Simulation summary

antipovite (Cu5O10P2) / r²SCAN+U+rVV10 / shear modulus 48 GPa / Young's modulus 123 GPa
monoclinic Ti2Cu2CsTe8 (Cm, no. 8) / r²SCAN+rVV10 / shear modulus 18 GPa / Young's modulus 44 GPa
rhombohedral Pb2Cd7 (R-3m, no. 166) / r2SCAN meta-GGA / shear modulus 14 GPa / Young's modulus 39 GPa
orthorhombic Co5Si (Pmmn, no. 59) / r2SCAN meta-GGA / shear modulus 71 GPa / Young's modulus 189 GPa
cubic SnZnMg (F-43m, no. 216) / r2SCAN meta-GGA / shear modulus 30 GPa / Young's modulus 77 GPa
CuAuSn (I4/mmm) / r2SCAN meta-GGA / shear modulus 34 GPa / Young's modulus 93 GPa
tetragonal Pd2MgLa2 (P4/mbm, no. 127) / r2SCAN meta-GGA / shear modulus 23 GPa / Young's modulus 61 GPa
orthorhombic Cu3Se2S (Cmcm, no. 63) / r2SCAN meta-GGA / shear modulus 23 GPa / Young's modulus 64 GPa
tetragonal Cu2LaGe2 (I4/mmm, no. 139) / r2SCAN meta-GGA / shear modulus 57 GPa / Young's modulus 144 GPa
cubic In4As3Se (Pm-3m, no. 221) / r²SCAN+rVV10 / shear modulus 41 GPa / Young's modulus 104 GPa
L10 titanium aluminide / r²SCAN+rVV10 / shear modulus 78 GPa / Young's modulus 192 GPa [experimental value: TiAl (L1_0 (gamma), P4/mmm): Young's modulus = 176.9 GPa (polycrystal, 298 K, single-phase, composition off-stoichiometric, as extruded, tensile test); TiAl (γ, P4/mmm): shear modulus = 70.1 GPa]
triclinic Sn8TiCd8Cu15Te16S16 (P1, no. 1) / r²SCAN+rVV10 / shear modulus 20 GPa / Young's modulus 54 GPa
tetragonal PaPrO4 (I4_1/amd, no. 141) / r2SCAN meta-GGA / shear modulus 63 GPa / Young's modulus 172 GPa
trigonal PdCs2C2 (P-3m1, no. 164) / r2SCAN meta-GGA / shear modulus 12 GPa / Young's modulus 33 GPa
triclinic V16ZnMg3O36 (P1, no. 1) / r²SCAN+U / shear modulus 37 GPa / Young's modulus 96 GPa
trigonal Os2PbO6 (P-31m, no. 162) / r2SCAN meta-GGA / shear modulus 43 GPa / Young's modulus 113 GPa
monoclinic In9Mg3Ba (C2/m, no. 12) / r2SCAN meta-GGA / shear modulus 10 GPa / Young's modulus 27 GPa
trigonal Cd2SeS (P3m1, no. 156) / r²SCAN+rVV10 / shear modulus 15 GPa / Young's modulus 41 GPa
triclinic SnFe3Mg4P16O48 (P-1, no. 2) / r²SCAN+U / shear modulus 38 GPa / Young's modulus 95 GPa
tetragonal Ni2MgO4 (I4_1/amd, no. 141) / r²SCAN+U / shear modulus 64 GPa / Young's modulus 171 GPa
rhombohedral MoZnBa2O6 (R-3m, no. 166) / r²SCAN+U / shear modulus 55 GPa / Young's modulus 144 GPa
hexagonal Ag3Ca3GeP2 (P-62m, no. 189) / r2SCAN meta-GGA / shear modulus 41 GPa / Young's modulus 104 GPa
rhombohedral lithium zinc vanadate (LiZnVO4) (R3, no. 146) / r²SCAN+U / shear modulus 24 GPa / Young's modulus 65 GPa
MgZnTeS (P3m1) / r²SCAN+rVV10 / shear modulus 21 GPa / Young's modulus 55 GPa
monoclinic Y4BaSi5O17 (P2_1/m, no. 11) / r2SCAN meta-GGA / shear modulus 53 GPa / Young's modulus 139 GPa
orthorhombic VNa2O3 (Pnma, no. 62) / r2SCAN meta-GGA / shear modulus 38 GPa / Young's modulus 97 GPa
orthorhombic GaIrHf (Pnma, no. 62) / r2SCAN meta-GGA / shear modulus 31 GPa / Young's modulus 87 GPa
orthorhombic Ga4Fe5Mn (Pmmm, no. 47) / r2SCAN meta-GGA / shear modulus 40 GPa / Young's modulus 109 GPa
orthorhombic PdMgEu (Pnma, no. 62) / r²SCAN+rVV10 / shear modulus 24 GPa / Young's modulus 62 GPa
cubic Sn4CuS8 (F-43m, no. 216) / r2SCAN meta-GGA / shear modulus 27 GPa / Young's modulus 69 GPa
triclinic NaNdS2O8 (P-1, no. 2) / r2SCAN meta-GGA / shear modulus 31 GPa / Young's modulus 81 GPa
tetragonal ZnK2GeTe4 (I-42m, no. 121) / r²SCAN+rVV10 / shear modulus 14 GPa / Young's modulus 36 GPa